Simulation summary

Formula & Method & Result \\
\hline
stannite Cu$_{2}$CdSnTe$_{4}$(101) on top of chalcopyrite AgGaTe$_{2}$(101) & r2SCAN+rVV10 & interfacial work of separation 1.06 J/m2; shortest nearest-neighbour distance across the interface 2.59 angstrom; interface dipole 0.24 eV \\
Re in contact with ZnTe(001) & DFT (r2SCAN) & interfacial energy 1.81 J/m2 \\